Calculated properties

Cr3O14P4 in P-1 by r2SCAN+U -> electron mass (at 17° from a) 3.3 m_e, electron mass (at 16° from the normal to the ab plane) 5.1 m_e, electron mass (at 13° from the normal to the ac plane) 14 m_e
HfN3P in C2/c by r²SCAN -> electron mass (at 24° from [101]) 0.56 m_e, electron mass (at 11° from [10−1]) 1.0 m_e, electron mass (along b) 2.0 m_e
Ga6SnTe10 in C2 by r2SCAN+rVV10 -> electron mass (along b) 0.29 m_e, electron mass (at 6° from [101]) 0.49 m_e, electron mass (at 25° from [10−1]) 1.2 m_e
chalcopyrite As2BeSi in I-42d by r²SCAN -> electron mass (in the ab plane) 0.37 m_e, electron mass (along c) 0.30 m_e
F7Fr3Th in Cm by r²SCAN -> electron mass (along b) 0.47 m_e, electron mass (at 3° from c) 0.50 m_e, electron mass (at 3° from the normal to the bc plane) 0.57 m_e
Ca3Cu2NiO16P4 in P2_1 by r2SCAN+U -> electron mass (along b) 3.6 m_e
As2K2V in Ibam by r2SCAN+rVV10 -> electron mass (along c) 0.11 m_e, electron mass (along b) 3.8 m_e, electron mass (along a) 13 m_e
NaS2 in I-42d by r²SCAN -> electron mass (in the ab plane) 2.0 m_e, electron mass (along c) 3.7 m_e
Ba2BiSbS5 in Cmc21 by r2SCAN+rVV10 -> electron mass (along b) 0.38 m_e, electron mass (along a) 0.59 m_e, electron mass (along c) 1.1 m_e
As2Hf2O12S in Cc by r²SCAN -> electron mass (at 7° from c) 1.2 m_e, electron mass (along b) 1.4 m_e, electron mass (at 7° from the normal to the bc plane) 2.4 m_e
C17H18ClNO in P-1 by r2SCAN+rVV10 -> electron mass (at 14° from c) 6.3 m_e, electron mass (at 12° from the normal to the bc plane) 20 m_e, electron mass (at 18° from b) 30 m_e
F6HgNa2 in Pnnm by r²SCAN -> electron mass (along c) 47 m_e